DFT results

r²SCAN run on zinc-blende AlSb, (110) slab, 15.4 Å thin film finished: calculated band gap Eg = 0.83 eV; vs expt.: bulk AlSb (sphalerite, F-43m): band gap 1.6 eV (298 K)
PET-OMAD-S (machine-learned potential) run on MgSb2O6 in C2/m finished: B0 = 98 GPa